We ran r²SCAN on ordered Hf1.5Zr0.5Sb (C2/m, #12) and found that its density is 10.90 g cm⁻³, its mean distance to the closest neighbouring atom is 2.900 Å, its Zr–neighbour distance averaged over the 5 closest atoms is 2.940 Å and its Hf–neighbour distance averaged over the 5 closest atoms is 2.945 Å.
We ran r²SCAN on Cs4Au2SbP (Amm2) and found that its density is 5.747 g cm⁻³, its mean distance to the closest neighbouring atom is 3.068 Å, its unit-cell parameter a is 7.038 Å, its cell parameter along the b axis is 11.38 Å, its unit-cell parameter c is 7.783 Å and its Sb–neighbour distance averaged over the 2 closest atoms is 2.681 Å.
When beryllium peroxide (Pa-3, #205) ((001) plane strained biaxially by -1%) is calculated with r²SCAN, the density is 3.523 g cm⁻³, the mean distance to the closest neighbouring atom is 1.568 Å, the d_min(Be–first shell) is 1.796 Å, the distance from beryllium to the furthest atom in its first coordination sphere is 1.838 Å and the (001) out-of-plane strain is 0.902 %.
We ran r²SCAN on ordered Ga0.4Al0.6Sb (I-4m2, #119) and found that its density is 4.710 g cm⁻³, its mean distance to the closest neighbouring atom is 2.666 Å, its unit-cell parameter a is 4.361 Å, its unit-cell parameter c is 30.74 Å and its average Sb-site bond length (4 nearest neighbors) is 2.668 Å.
We ran r²SCAN on Mg3Mn3Se4Te2 (P3m1, #156) (remark: not the ground state) and found that its density is 3.972 g cm⁻³, its mean distance to the closest neighbouring atom is 2.588 Å, its unit-cell parameter a is 4.300 Å, its unit-cell parameter c is 21.11 Å and its average Mn-site bond length (4 nearest neighbors) is 2.641 Å.
When Ba6SnPb2Ge3 (C2) is calculated with r²SCAN, the density is 5.845 g cm⁻³, the mean distance to the closest neighbouring atom is 3.215 Å, the unit-cell parameter a is 10.58 Å, the cell parameter along the b axis is 12.36 Å, the unit-cell parameter c is 6.981 Å and the conventional unit cell angle β is 101.5 deg.
We ran r²SCAN on intermetallic BaScAl (I4/mmm, #139) and found that its density is 3.513 g cm⁻³, its mean distance to the closest neighbouring atom is 3.136 Å, its unit-cell parameter a is 5.008 Å, its unit-cell parameter c is 15.78 Å and its average Sc-site bond length (4 nearest neighbors) is 2.918 Å.
We ran r²SCAN on Rb3Ag3Sb2 (rubidium silver antimonide) (R-3m, #166) and found that its density is 5.030 g cm⁻³, its mean distance to the closest neighbouring atom is 3.135 Å, its unit-cell parameter a is 6.397 Å, its unit-cell parameter c is 23.01 Å and its average distance from the Rb site to the atoms in its nearest-neighbour shell is 3.969 Å.
We ran HSE on Th3P4-type trizirconium tetranitride ((001) plane strained biaxially by -1%) and found that its density is 7.260 g cm⁻³, its mean distance to the closest neighbouring atom is 2.202 Å, its d_min(N–first shell) is 2.200 Å, its distance from nitrogen to the furthest atom in its first coordination sphere is 2.635 Å and its (001) out-of-plane strain is 0.617 %. Measurements on unstrained Zr3N4 (cubic (c-Zr3N4), I-43d) find a density of 7.15 g/cm³.
When GaPS2Se2 (C2) is calculated with r²SCAN, the density is 3.592 g cm⁻³, the mean distance to the closest neighbouring atom is 2.152 Å, the unit-cell parameter a is 8.112 Å, the cell parameter along the b axis is 9.054 Å, the unit-cell parameter c is 5.641 Å and the conventional unit cell angle β is 133.9 deg.
We ran r2SCAN+rVV10 on SrGe2Cl6 (C2/m, #12) and found that its density is 3.083 g cm⁻³, its mean distance to the closest neighbouring atom is 2.604 Å, its unit-cell parameter a is 16.16 Å, its cell parameter along the b axis is 4.120 Å, its unit-cell parameter c is 7.232 Å and its conventional unit cell angle β is 94.28 deg.
We ran GGA-PBEsol on ordered YCl1.5I1.5 (P-6, #174) and found that its density is 4.643 g cm⁻³, its mean distance to the closest neighbouring atom is 2.892 Å, its unit-cell parameter a is 8.327 Å, its unit-cell parameter c is 3.960 Å and its average Y-site bond length (9 nearest neighbors) is 3.067 Å.
We ran r²SCAN on intermetallic ZrMg5 (P2/m, #10) and found that its density is 2.653 g cm⁻³, its mean distance to the closest neighbouring atom is 3.057 Å and its Zr–neighbour distance averaged over the 12 closest atoms is 3.154 Å.
We ran r²SCAN on intermetallic Mg2Sc6FeCo3 (I4mm, #107) and found that its density is 4.163 g cm⁻³, its mean distance to the closest neighbouring atom is 2.767 Å, its unit-cell parameter a is 4.497 Å, its unit-cell parameter c is 21.73 Å, its Co–neighbour distance averaged over the 8 closest atoms is 2.724 Å and its Fe–neighbour distance averaged over the 8 closest atoms is 2.716 Å.
When A15 V3Ir (under uniaxial strain of -1.5% in the [001] direction) is calculated with r²SCAN, the density is 10.74 g cm⁻³, the mean distance to the closest neighbouring atom is 2.432 Å, the d_min(Ir–first shell) is 2.630 Å, the distance from iridium to the furthest atom in its first coordination sphere is 2.666 Å and the mean strain normal to the load axis is 0.348 %.
We ran HSE on Ca2Mg2AsSe2Cl (Imm2, #44) and found that its density is 3.480 g cm⁻³, its mean distance to the closest neighbouring atom is 2.732 Å, its unit-cell parameter a is 5.600 Å, its cell parameter along the b axis is 5.800 Å, its unit-cell parameter c is 11.67 Å and its Ca–neighbour distance averaged over the 6 closest atoms is 2.895 Å.
We ran r²SCAN on HfZr2MoN4 (hafnium zirconium molybdenum nitride) (P-6m2, #187) and found that its density is 9.349 g cm⁻³, its mean distance to the closest neighbouring atom is 2.226 Å, its unit-cell parameter a is 3.088 Å, its unit-cell parameter c is 11.03 Å and its average Mo-site bond length (6 nearest neighbors) is 2.193 Å.
When methane (I-43m, #217) is calculated with HSE06+D3 (remark: doubtful: the pseudopotential, basis or grid may have caused an error), the density is 0.567 g cm⁻³.
When CsLi2LaI6 (cesium lithium lanthanum iodide) (R3, #146) is calculated with r²SCAN, the density is 4.220 g cm⁻³, the mean distance to the closest neighbouring atom is 3.096 Å, the unit-cell parameter a is 8.102 Å, the unit-cell parameter c is 21.74 Å and the Li–neighbour distance averaged over the 6 closest atoms is 3.086 Å.
We ran r²SCAN on Ga2TaNbO8 (gallium tantalum niobium oxide) (Cmmm, #65) and found that its density is 6.885 g cm⁻³, its mean distance to the closest neighbouring atom is 1.976 Å, its unit-cell parameter a is 6.473 Å, its cell parameter along the b axis is 6.666 Å, its unit-cell parameter c is 6.051 Å and its average Nb-site bond length (6 nearest neighbors) is 1.985 Å.
We ran HSE on Cd2Zn2STeSe2 (Amm2, #38) and found that its density is 5.265 g cm⁻³, its mean distance to the closest neighbouring atom is 2.505 Å, its unit-cell parameter a is 4.199 Å, its cell parameter along the b axis is 8.412 Å, its unit-cell parameter c is 12.02 Å and its Te–neighbour distance averaged over the 4 closest atoms is 2.694 Å.
We ran r²SCAN on intermetallic Mo3Cu2 (I4/mmm, #139) and found that its density is 9.746 g cm⁻³, its mean distance to the closest neighbouring atom is 2.620 Å, its unit-cell parameter a is 3.152 Å, its unit-cell parameter c is 14.24 Å and its average Mo-site bond length (14 nearest neighbors) is 2.836 Å.
When AgCd2AlSe4 (silver cadmium aluminum selenide) (I-42m, #121) is calculated with r²SCAN, the density is 5.253 g cm⁻³, the mean distance to the closest neighbouring atom is 2.496 Å, the unit-cell parameter a is 6.075 Å, the unit-cell parameter c is 11.57 Å and the average Al-site bond length (4 nearest neighbors) is 2.399 Å.
When CaPdPtGa2 (I-4m2) is calculated with r²SCAN, the density is 8.587 g cm⁻³, the mean distance to the closest neighbouring atom is 2.649 Å, the unit-cell parameter a is 4.192 Å, the unit-cell parameter c is 10.59 Å and the average Pt-site bond length (4 nearest neighbors) is 2.504 Å.
When LaPb2 (I41/amd) is calculated with r²SCAN, the density is 9.060 g cm⁻³, the mean distance to the closest neighbouring atom is 3.167 Å, the unit-cell parameter a is 4.501 Å, the unit-cell parameter c is 20.02 Å and the average Pb-site bond length (3 nearest neighbors) is 3.005 Å.
We ran r²SCAN on Ag3TeF (R3, #146) and found that its density is 7.268 g cm⁻³, its mean distance to the closest neighbouring atom is 2.394 Å, its unit-cell parameter a is 6.559 Å, its unit-cell parameter c is 8.649 Å and its average Te-site bond length (6 nearest neighbors) is 2.784 Å.
When Cs2RuBr5Cl (I4mm, #107) is calculated with r²SCAN, the density is 4.302 g cm⁻³, the mean distance to the closest neighbouring atom is 2.749 Å, the unit-cell parameter a is 7.692 Å, the unit-cell parameter c is 10.46 Å, the average distance between each Br atom and its closest neighbour is 2.510 Å and the average distance between each Cl atom and its closest neighbour is 2.321 Å.
We ran GGA-PBEsol on intermetallic Ca2Ag8ZnHg (P-6m2, #187) and found that its density is 8.287 g cm⁻³, its mean distance to the closest neighbouring atom is 2.817 Å, its unit-cell parameter a is 5.569 Å, its unit-cell parameter c is 9.019 Å and its average Ca-site bond length (18 nearest neighbors) is 3.461 Å.
We ran HSE on Zn2HgSeTe2 (Cm, #8) and found that its density is 6.379 g cm⁻³, its mean distance to the closest neighbouring atom is 2.579 Å, its unit-cell parameter a is 14.38 Å, its cell parameter along the b axis is 4.330 Å, its unit-cell parameter c is 6.138 Å and its conventional unit cell angle β is 115.0 deg.
We ran r²SCAN on Hf4SbC2As (P-6m2, #187) and found that its density is 11.71 g cm⁻³, its mean distance to the closest neighbouring atom is 2.449 Å, its unit-cell parameter a is 3.418 Å, its unit-cell parameter c is 13.10 Å and its average Sb-site bond length (12 nearest neighbors) is 3.205 Å.
When Cs2KLaI6 (cesium potassium lanthanum iodide) (Fm-3m, #225) is calculated with r²SCAN, the density is 3.679 g cm⁻³, the mean distance to the closest neighbouring atom is 3.451 Å, the unit-cell parameter a is 12.96 Å and the Cs–neighbour distance averaged over the 12 closest atoms is 4.582 Å.
We ran r2SCAN+D3(BJ) on PtNiSe4 (P2/m) and found that its density is 8.164 g cm⁻³, its mean distance to the closest neighbouring atom is 2.425 Å, its unit-cell parameter a is 5.034 Å, its cell parameter along the b axis is 3.644 Å, its unit-cell parameter c is 6.317 Å and its conventional unit cell angle β is 90.04 deg.